AlSn2Ge2TaO12 (space group Cmm2) by DFT-HSE06 -> calculated band gap 3.69 eV